Computed values

Q: What does r²SCAN shifted to the HSE06 gap+SOC give for RbLiPbBr4 (P21/m)?
A: The static refractive index n(0) is 1.97, the clamped-ion dielectric permittivity ε(∞) is 3.88, the real part of the complex refractive index at 589 nm is 2.06, the Δn(λ → ∞) is 0.102, the Δn at 589 nm is 0.116 and the Abbe number Vd is 14.

Task: estimate the r²SCAN shifted to the HSE06 gap result for Rb2Pb(OH)6 (R-3).
Answer: static refractive index n(0) 1.70, clamped-ion dielectric permittivity ε(∞) 2.88, real part of the complex refractive index at 589 nm 1.73, Δn(λ → ∞) 0.006, Δn at 589 nm 0.007 and Abbe number Vd 30

Q: What does r²SCAN+rVV10 shifted to the HSE06 gap give for Rb2KUTe4 (P2/m)?
A: The static refractive index n(0) is 2.55, the clamped-ion dielectric permittivity ε(∞) is 6.49, the real part of the complex refractive index at 589 nm is 2.61, the Δn(λ → ∞) is 0.398, the Δn at 589 nm is 0.861 and the threshold energy for direct absorption of 1 per micrometer is 1.09 eV.

Task: estimate the r²SCAN+rVV10 shifted to the HSE06 gap result for C24H26Cr (P-1).
Answer: static refractive index n(0) 1.87, clamped-ion dielectric permittivity ε(∞) 3.51, real part of the complex refractive index at 589 nm 1.95, Δn(λ → ∞) 0.363, Δn at 589 nm 0.668 and threshold energy for direct absorption of 1 per micrometer 2.07 eV

Task: estimate the r²SCAN shifted to the HSE06 gap result for K2ZrGe2O6 (C2/m).
Answer: static refractive index n(0) 1.84, clamped-ion dielectric permittivity ε(∞) 3.38, real part of the complex refractive index at 589 nm 1.88, Δn(λ → ∞) 0.021, Δn at 589 nm 0.023 and Abbe number Vd 34

Q: What does r²SCAN+rVV10 shifted to the HSE06 gap give for MgHF3 (P2_1/m)?
A: The static refractive index n(0) is 1.35, the clamped-ion dielectric permittivity ε(∞) is 1.83, the real part of the complex refractive index at 589 nm is 1.36, the Δn(λ → ∞) is 0.064, the Δn at 589 nm is 0.064 and the Abbe number Vd is 130.

Q: What does r²SCAN shifted to the HSE06 gap give for AgC3O5N5 (P2_1/c)?
A: The static refractive index n(0) is 1.93, the clamped-ion dielectric permittivity ε(∞) is 3.72, the real part of the complex refractive index at 589 nm is 2.04, the Δn(λ → ∞) is 0.236, the Δn at 589 nm is 0.304 and the threshold energy for direct absorption of 1 per micrometer is 2.77 eV.

Task: estimate the r²SCAN+rVV10 shifted to the HSE06 gap result for AgAuBr4 (C2/c).
Answer: static refractive index n(0) 2.52, clamped-ion dielectric permittivity ε(∞) 6.34, real part of the complex refractive index at 589 nm 2.83, Δn(λ → ∞) 0.510, Δn at 589 nm 0.611 and threshold energy for direct absorption of 1 per micrometer 1.61 eV

Task: estimate the r²SCAN+U+rVV10 shifted to the HSE06 gap result for FeNpBr6 (P-31m).
Answer: static refractive index n(0) 1.99, clamped-ion dielectric permittivity ε(∞) 3.95, real part of the complex refractive index at 589 nm 2.07, Δn(λ → ∞) 0.156, Δn at 589 nm 0.203 and Abbe number Vd 14

Q: What does r²SCAN shifted to the HSE06 gap give for AsPO5 (C2/c)?
A: The static refractive index n(0) is 1.78, the clamped-ion dielectric permittivity ε(∞) is 3.16, the real part of the complex refractive index at 589 nm is 1.80, the Δn(λ → ∞) is 0.034, the Δn at 589 nm is 0.036 and the Abbe number Vd is 51.

Q: What does r²SCAN+U+rVV10 shifted to the HSE06 gap give for CrSO4·5H2O (P-1)?
A: The static refractive index n(0) is 1.53, the clamped-ion dielectric permittivity ε(∞) is 2.35, the real part of the complex refractive index at 589 nm is 1.54, the Δn(λ → ∞) is 0.017, the Δn at 589 nm is 0.017 and the Abbe number Vd is 79.

Q: What does r²SCAN+rVV10 shifted to the HSE06 gap give for BaScSe3 (C2/m)?
A: The static refractive index n(0) is 2.61, the clamped-ion dielectric permittivity ε(∞) is 6.82, the real part of the complex refractive index at 589 nm is 2.94, the Δn(λ → ∞) is 0.444, the Δn at 589 nm is 0.695 and the threshold energy for direct absorption of 1 per micrometer is 2.63 eV.

Task: estimate the r²SCAN+rVV10 shifted to the HSE06 gap result for BaHgSnS4 (Pnn2).
Answer: static refractive index n(0) 2.33, clamped-ion dielectric permittivity ε(∞) 5.45, real part of the complex refractive index at 589 nm 2.47, Δn(λ → ∞) 0.183, Δn at 589 nm 0.219 and Abbe number Vd 13

Task: estimate the r²SCAN+U shifted to the HSE06 gap result for BaNi2(AsO4)2 (R-3).
Answer: static refractive index n(0) 1.83, clamped-ion dielectric permittivity ε(∞) 3.36, real part of the complex refractive index at 589 nm 1.86, Δn(λ → ∞) 0.022, Δn at 589 nm 0.025 and Abbe number Vd 43

Task: estimate the r²SCAN+rVV10 shifted to the HSE06 gap result for BaIn2Te4 (Cccm).
Answer: static refractive index n(0) 2.74, clamped-ion dielectric permittivity ε(∞) 7.51, real part of the complex refractive index at 589 nm 3.14, Δn(λ → ∞) 0.271, Δn at 589 nm 0.380 and threshold energy for direct absorption of 1 per micrometer 2.52 eV

Task: estimate the r²SCAN+rVV10 shifted to the HSE06 gap result for Li(NH3)B3H8 (Cc).
Answer: static refractive index n(0) 1.57, clamped-ion dielectric permittivity ε(∞) 2.46, real part of the complex refractive index at 589 nm 1.59, Δn(λ → ∞) 0.036, Δn at 589 nm 0.038 and Abbe number Vd 50

Task: estimate the r²SCAN shifted to the HSE06 gap result for Li2CuHgF8 (C2/m).
Answer: static refractive index n(0) 1.98, clamped-ion dielectric permittivity ε(∞) 3.91, real part of the complex refractive index at 589 nm 2.96, Δn(λ → ∞) 0.917, Δn at 589 nm 2.830 and threshold energy for direct absorption of 1 per micrometer 2.16 eV

Q: What does r²SCAN shifted to the HSE06 gap+SOC give for K2BiInO4 (P2/m)?
A: The static refractive index n(0) is 2.12, the clamped-ion dielectric permittivity ε(∞) is 4.50, the real part of the complex refractive index at 589 nm is 2.23, the Δn(λ → ∞) is 0.180, the Δn at 589 nm is 0.203 and the threshold energy for direct absorption of 1 per micrometer is 3.12 eV.

Q: What does r²SCAN+rVV10 shifted to the HSE06 gap give for Rb3TaTeSe3 (R3m)?
A: The static refractive index n(0) is 2.15, the clamped-ion dielectric permittivity ε(∞) is 4.62, the real part of the complex refractive index at 589 nm is 2.33, the Δn(λ → ∞) is 0.021, the Δn at 589 nm is 0.047 and the Abbe number Vd is 7.0.

Task: estimate the r²SCAN+rVV10 shifted to the HSE06 gap result for Rb2YbMgSb2 (P-4m2).
Answer: static refractive index n(0) 2.52, clamped-ion dielectric permittivity ε(∞) 6.37, real part of the complex refractive index at 589 nm 2.82, Δn(λ → ∞) 0.105, Δn at 589 nm 0.146 and threshold energy for direct absorption of 1 per micrometer 1.75 eV

Q: What does r²SCAN+rVV10 shifted to the HSE06 gap give for C10H14Cd2Cl4CuN4O8 (P-1)?
A: The static refractive index n(0) is 1.67, the clamped-ion dielectric permittivity ε(∞) is 2.79, the real part of the complex refractive index at 589 nm is 1.69, the Δn(λ → ∞) is 0.253, the Δn at 589 nm is 0.271 and the Abbe number Vd is 39.

Task: estimate the r²SCAN shifted to the HSE06 gap result for Na3MnTi2S6 (P-1).
Answer: static refractive index n(0) 2.81, clamped-ion dielectric permittivity ε(∞) 7.90, real part of the complex refractive index at 589 nm 2.81, Δn(λ → ∞) 0.656, Δn at 589 nm 0.335 and threshold energy for direct absorption of 1 per micrometer 1.47 eV

Q: What does r²SCAN+rVV10 shifted to the HSE06 gap give for BiGaTe (Pm)?
A: The static refractive index n(0) is 3.26, the clamped-ion dielectric permittivity ε(∞) is 10.6, the real part of the complex refractive index at 589 nm is 4.08, the Δn(λ → ∞) is 0.257, the Δn at 589 nm is 0.349 and the threshold energy for direct absorption of 1 per micrometer is 1.63 eV.

Q: What does r²SCAN shifted to the HSE06 gap give for Ca4GdO(BO3)3 (Cm)?
A: The static refractive index n(0) is 1.72, the clamped-ion dielectric permittivity ε(∞) is 2.95, the real part of the complex refractive index at 589 nm is 1.73, the Δn(λ → ∞) is 0.027, the Δn at 589 nm is 0.028 and the Abbe number Vd is 58.
Measurements on it find a size of the birefringence of 0.035 (single crystal, at 532 nm).